Computed values

trigonal Re2NbSe2Te4 (P3m1, trigonal) | DFT (r2SCAN) | net magnetic moment 0.27 μB per atom